Ni2In3Au5Ag2 (Imm2) was studied in optPBE-vdW (remark: doubtful: it includes the strain energy of another functional's geometry), where its mixing energy relative to NiAu4Ag and NiIn4Ag in the P4/mmm structure equals -76.69 meV atom⁻¹.